Calculated properties

anisotropic Eliashberg theory in PBEsol run on Mg2Ir3Si in P63/mmc finished: superconducting temperature by anisotropic Eliashberg theory = 9.3 K
r²SCAN+rVV10 run on BiAsTeS2 in R3m, no. 160 (remark: without LO-TO splitting) finished: highest zone-center phonon frequency = 266 cm-1
r²SCAN+rVV10 run on Ge2(BO3)Br in P321, no. 150 finished: formation energy = -1.54 eV/atom
r²SCAN+rVV10 run on HoCCl in C2/m, no. 12 finished: volume = 19.2 Å³/atom